Crystal, Symmetry, System, Functional, Theoretical band-gap energy [eV]
C₅H₅NTe₃, "P-1, #2", +2.4% biaxial strain in the (001) plane, HISS, 0.93
Sn₃Pb₅O₈, "I4mm, #107", -, LDA, 0.52
GaVSe4, P21212, -, HSE, 0.00
ordered Ga₀.₅Al₀.₅As, "P3m1, #156", on the lattice of GaAlP2, HSE, 1.90
Cu₂HgSnTe₄, "Ama2, #40", -, LDA, 0.00
Cs₂PbF₆, "Fm-3m, #225", -, TM, 4.18
C₃H₆N₈O₆, "P-1, #2", at 2 GPa, DD-r²SCANH, 4.40
Ba₂InBi₅, "I4mm, #107", -2.4% uniaxial strain along [110], HSE, 0.00
KTlInTiCl6, R3, +1% biaxial strain in the (11-20) plane, HSE, 2.57
CsLiTeBr₄Cl₂, "C2, #5", -, DD-r²SCANH, 4.39
InGaAlSb₃, "Cm, #8", +3% uniaxial strain along [001], HSE, 0.87
Cd3MgS2Se2, Cmmm, +0.5% uniaxial strain along [010], HSE, 0.54